[ωB97M-V//ωB97X-D3(BJ)] gaseous PtF3, name: platinum trifluoride: Pt 5d contribution to the orbital occupied by the extra electron at the optimized anion geometry = 74 %, F 2p contribution to the orbital occupied by the extra electron at the optimized anion geometry = 26 %, root-mean-square radius of the excess electron's orbital at the optimized anion geometry = 1.3 Å